Ru_Sc at the Σ3 (112)[1-10] STGB in L1₂ Al3Sc, GB solute coverage = 0.61 atoms nm⁻² by RPBE (remark: not checked against measurements) => segregation energy from the same sort of site in bulk Al3Sc (negative if bound) (most stable site) -1.23 eV